Computed values

We ran DFT-HSE06 on interstitial H near the interface of HfO2 on In-terminated InAs(001) (0.8 Å into the amorphous HfO2 from interface 1, the upper cation-terminated (001) face of InAs against HfO2, bonded to 1 O at charge +1, bonded to 1 Hf + 1 In at charge -1) (remark: one site in one model; shallow levels aren't counted) and found that its stable charge across the gap of InAs is 1 e.